Computed values

1. orthorhombic TlAgMn$_3$Te$_4$ (Ima2, #46): r²SCAN+rVV10 atomic volume 31.1 Å3/atom
2. Na2PbNiO4 (C2/c): r²SCAN E$_{form}$ -1.36 eV/atom